* Ag₇Au₅ [Pmm2], neutral native Au interstitial, 36 atoms per supercell: r2SCAN-L (remark: doubtful) density of states N(E) averaged over approximately E_F ± 0.4 eV 0.253 states/eV per atom
* AgPt₂Ge [C2/m]: HISS+SOC calculated band gap 0.00 eV
* Al₃LaO₆ [C2/c], Hf substituting for La, site fraction 1/4: r²SCAN energy of substitution 3.39 eV
* monoclinic NiMnLa₂O₆: r²SCAN maximum site-projected spin moment 2.768 μB [experiment: NiMnLa2O6 (double perovskite): ordered moment 3 μB (ceramic, for Mn, neutron diffraction)]
* AgMgBa [Pnma], (001) surface, 4.5 Å thick layer: r2SCAN+SOC vacuum work function 2.13 eV
* GeCu2O4 [C2/c], Fe substituting for Ge, 1 in 4: r²SCAN total magnetization of the cell 4 μB, maximum site-projected spin moment 3.463 μB
* Hf₂AsP [R3̄m], (101̄0) surface, 6.4 Å thick layer: GGA-PBEsol calculated band gap 0.00 eV
* D88 Zr₅Si₃, Cu substituting for Si, site fraction 1/12: r2SCAN+rVV10 density of states N(E) averaged over approximately E_F ± 0.4 eV 0.546 states/eV per atom
* SrBa₃O₈ [Fmmm]: SevenNet-l3i5 (machine-learned potential) maximum phonon frequency at Γ (simulation cell) 876.3 cm^-1
* Sn₄AgSb₅ [I4/mmm]: SOGGA (remark: doubtful: it includes the strain energy of another functional's geometry) formation enthalpy 0.01 eV per atom
* Ti₃La₄LiO₁₂ [P1̄]: r2SCAN-L density of states N(E) averaged over approximately E_F ± 0.4 eV 0.225 states/eV per atom, spin polarisation in the vicinity of the Fermi level 48.25 %, maximum site-projected spin moment 0.444 μB
* Ta2PtAl3 [P63/mmc], (10-10) surface, 4.5 Å film: SOGGA vacuum work function 4.29 eV
* Mn₇Zr₆ [R3̄m]: MACE-MPA-0 (machine-learned potential) arithmetic mean of the Voigt and Reuss shear moduli 24.73 GPa, Young's modulus (Voigt–Reuss–Hill average) 68.33 GPa, stiffness matrix element C11 128.9 GPa, stiffness matrix element C12 85.11 GPa, stiffness matrix element C13 72.17 GPa, stiffness matrix element C33 149.9 GPa
* AgBiSF2 [Cmcm], (110) surface, 11.0 Å film: WC CBM depth below vacuum 3.35 eV
* SnGe₂Si₄ [C2], Al substituting for Si (site 2 of 8), site fraction 1/16: GGA-PBEsol energy of substitution 0.35 eV
* CdS [P4₂/mnm], (100) surface, 10.6 Å thick layer: HSE average nearest-neighbor distance ⟨d_NN⟩ 2.480 angstrom, separation of the film's two opposite outermost atomic planes 8.334 angstrom, closest atom–atom distance 2.422 angstrom
* beta-As2Te3 [R-3m], Be substituting for Te (6-fold site), 1 in 21: SevenNet-l3i5+D3(BJ) (machine-learned potential) energy of substitution 1.24 eV
* Ag2HgSiS3Te [Cm]: r²SCAN volume 24.3 Å³/atom
* Ni₃Mg [P6₃/mmc], (0001) surface, 6.2 Å thick layer: GGA-PBEsol (remark: doubtful) magnetic moment 0.36 μ_B/atom
* CuY₆Se₃S₂ [C2/m], (010) surface, 5.9 Å thick layer: GGA-PBEsol vacuum work function 2.96 eV
* Pd3Au4Cu [C2/m], (010) surface, 4.0 Å film: DFT-LDA vacuum work function 5.52 eV
* VNb₅ [C2/m]: r²SCAN closest atom–atom distance 2.775 angstrom
* Ba2InO3F [P4/nmm], (100) surface, 8.3 Å film: optPBE-vdW ionization potential (IP) 4.48 eV
* CdSn4Te5 [I4/mmm], (110) surface, 9.4 Å film: PET-OMat-S (machine-learned potential) surface energy σ 0.16 J/m²